DFT results

At the r2SCAN level, a tantalum substitutional on aluminum in wurtzite aluminium nitride (P63mc) (charge state 0, 2 unpaired spins) shows a shortest Ta–N distance around Ta (×3) of 2.05 Å, a Ta–N bond-stretching force constant (3 nearest N neighbours) of 14.2 eV/Å², a separation between tantalum and its 4th closest neighboring nitrogen atom of 2.21 Å and a k_stretch(Ta–N) for the 4th nearest N of 7.1 eV/Å².
At the HSE06 level, Ta on B's site in BN (F-43m) (charge +2) (remark: from a small supercell, whose images affect the defect strongly) shows a shortest Ta–N distance around Ta (×4) of 1.84 Å and a Ta–N bond-stretching force constant (4 nearest N neighbours) of 36.3 eV/Å².